Computed values

Compound; Space group; System; Theory; Remark; Result
Li₂RhAl; F-43m, No. 216; geometry optimized at the r²SCAN level; r2SCAN + spin-orbit coupling + Boltzmann transport with a constant relaxation time; "the same calculation in r2SCAN missed its lab check on Hall coefficients for a constant mean free path; the mean Hall coefficient's sign depends on the scattering that is assumed"; ordinary weak-field Hall coefficient at 295 K (negative if electron-like) 0.128 ×10⁻¹⁰ m³/C
CaMg2; P63/mmc; r2SCAN structure; PBEsol + Boltzmann transport with a constant mean free path; the same calculation in r2SCAN missed its lab check; "ordinary weak-field Hall coefficient at 295 K (negative if electron-like) (field along a) 2.29 ×10⁻¹⁰ m³/C; ordinary weak-field Hall coefficient at 295 K (negative if electron-like) (field along c) 2.11 ×10⁻¹⁰ m³/C; ordinary weak-field Hall coefficient at 295 K (negative if electron-like) (averaged over directions) 2.23 ×10⁻¹⁰ m³/C"
LiAg; I4₁/amd, No. 141; geometry optimized at the r²SCAN level; PBEsol + Boltzmann transport with a constant relaxation time; "the same calculation in r2SCAN missed its lab check on Hall coefficients for a constant mean free path; the lattice has imaginary phonons at 295 K in one or more functionals; the mean Hall coefficient's sign depends on the scattering that is assumed"; "ordinary weak-field Hall coefficient at 295 K (negative if electron-like) (field along a) 0.190 ×10⁻¹⁰ m³/C; ordinary weak-field Hall coefficient at 295 K (negative if electron-like) (field along c) 0.211 ×10⁻¹⁰ m³/C; ordinary weak-field Hall coefficient at 295 K (negative if electron-like) (averaged over directions) 0.197 ×10⁻¹⁰ m³/C"
LaAuAl₃; I4mm, No. 107; geometry optimized at the r²SCAN level; LAK + Boltzmann transport with a constant mean free path; the same calculation in r2SCAN missed its lab check; "ordinary weak-field Hall coefficient at 295 K (negative if electron-like) (field along a) 3.60 ×10⁻¹⁰ m³/C; ordinary weak-field Hall coefficient at 295 K (negative if electron-like) (field along c) 4.09 ×10⁻¹⁰ m³/C; ordinary weak-field Hall coefficient at 295 K (negative if electron-like) (averaged over directions) 3.76 ×10⁻¹⁰ m³/C"
LaMgCu₂; P6₃/mmc, No. 194; geometry optimized at the r²SCAN level; r2SCAN + Boltzmann transport with a constant relaxation time; "this method missed its lab check on Hall coefficients for a constant mean free path; so anisotropic that a polycrystal's value can lie far from the mean"; "ordinary weak-field Hall coefficient at 295 K (negative if electron-like) (field along a) 2.05 ×10⁻¹⁰ m³/C; ordinary weak-field Hall coefficient at 295 K (negative if electron-like) (field along c) 1.44 ×10⁻¹⁰ m³/C; ordinary weak-field Hall coefficient at 295 K (negative if electron-like) (averaged over directions) 1.85 ×10⁻¹⁰ m³/C"
CaRu₂P₂; I4/mmm, No. 139; geometry optimized at the r²SCAN level; r2SCAN + Boltzmann transport with a constant mean free path; "this method missed its lab check; the bands' parts of the mean Hall coefficient nearly cancel, so unequal scattering could change even its sign"; "ordinary weak-field Hall coefficient at 295 K (negative if electron-like) (field along a) 2.30 ×10⁻¹⁰ m³/C; ordinary weak-field Hall coefficient at 295 K (negative if electron-like) (field along c) -3.52 ×10⁻¹⁰ m³/C; ordinary weak-field Hall coefficient at 295 K (negative if electron-like) (averaged over directions) 0.359 ×10⁻¹⁰ m³/C"
LaOsGe3; I4mm; r2SCAN structure; HSE06 + Boltzmann transport with a constant relaxation time; the same calculation in r2SCAN missed its lab check on Hall coefficients for a constant mean free path; "ordinary weak-field Hall coefficient at 295 K (negative if electron-like) (field along a) 3.35 ×10⁻¹⁰ m³/C; ordinary weak-field Hall coefficient at 295 K (negative if electron-like) (field along c) 4.84 ×10⁻¹⁰ m³/C; ordinary weak-field Hall coefficient at 295 K (negative if electron-like) (averaged over directions) 3.85 ×10⁻¹⁰ m³/C"
MgCu2-type Al₂La; -; geometry optimized at the r²SCAN level; PBEsol + Boltzmann transport with a constant mean free path; the same calculation in r2SCAN missed its lab check; ordinary weak-field Hall coefficient at 295 K (negative if electron-like) 1.95 ×10⁻¹⁰ m³/C
LaPt; Cmcm; r2SCAN structure, axes a < c < b; r2SCAN + spin-orbit coupling + Boltzmann transport with a constant relaxation time; the same calculation in r2SCAN missed its lab check on Hall coefficients for a constant mean free path; "ordinary weak-field Hall coefficient at 295 K (negative if electron-like) (field along a) -0.272 ×10⁻¹⁰ m³/C; ordinary weak-field Hall coefficient at 295 K (negative if electron-like) (field along b) -1.85 ×10⁻¹⁰ m³/C; ordinary weak-field Hall coefficient at 295 K (negative if electron-like) (field along c) -0.995 ×10⁻¹⁰ m³/C; ordinary weak-field Hall coefficient at 295 K (negative if electron-like) (averaged over directions) -1.04 ×10⁻¹⁰ m³/C"
Sr3In11; Immm; r2SCAN structure, axes a < b < c; HSE06 + Boltzmann transport with a constant relaxation time; "the same calculation in r2SCAN missed its lab check on Hall coefficients for a constant mean free path; a component's sign depends on the scattering that is assumed"; "ordinary weak-field Hall coefficient at 295 K (negative if electron-like) (field along a) 5.11 ×10⁻¹⁰ m³/C; ordinary weak-field Hall coefficient at 295 K (negative if electron-like) (field along b) 5.79 ×10⁻¹⁰ m³/C; ordinary weak-field Hall coefficient at 295 K (negative if electron-like) (field along c) 1.45 ×10⁻¹⁰ m³/C; ordinary weak-field Hall coefficient at 295 K (negative if electron-like) (averaged over directions) 4.12 ×10⁻¹⁰ m³/C"
Y₃Ir; Pnma, No. 62; DFT-r2SCAN optimised structure, c_0 < a_0 < b_0; r2SCAN + Boltzmann transport with a constant mean free path; "this method missed its lab check; a component's sign depends on the scattering that is assumed; the bands' parts of the mean Hall coefficient nearly cancel, so unequal scattering could change even its sign"; "ordinary weak-field Hall coefficient at 295 K (negative if electron-like) (field along a) 5.03 ×10⁻¹⁰ m³/C; ordinary weak-field Hall coefficient at 295 K (negative if electron-like) (field along b) -1.07 ×10⁻¹⁰ m³/C; ordinary weak-field Hall coefficient at 295 K (negative if electron-like) (field along c) -2.71 ×10⁻¹⁰ m³/C; ordinary weak-field Hall coefficient at 295 K (negative if electron-like) (averaged over directions) 0.414 ×10⁻¹⁰ m³/C"
Ta₃Ru₅B₂; P4/mbm, No. 127; geometry optimized at the r²SCAN level; LAK + Boltzmann transport with a constant mean free path; "the same calculation in r2SCAN missed its lab check; so anisotropic that a polycrystal's value can lie far from the mean"; "ordinary weak-field Hall coefficient at 295 K (negative if electron-like) (field along a) -7.50 ×10⁻¹⁰ m³/C; ordinary weak-field Hall coefficient at 295 K (negative if electron-like) (field along c) 88.1 ×10⁻¹⁰ m³/C; ordinary weak-field Hall coefficient at 295 K (negative if electron-like) (averaged over directions) 24.4 ×10⁻¹⁰ m³/C"